Computed values

Compound & System & Theory & Remark & Quadrupole coupling C_Q of ⁶⁷Zn [MHz] \\
\hline
reduced-density amorphous InGaZnO4 (ρ = 4.75 g cm⁻³) & Zn atom (bonded to 4 O at 1.92 to 2.14 Å), non-defective cell, melt-quench realization 5 & LAK on r²SCAN geometries & such values missed their lab check; a learned potential made the glass & 23.5 \\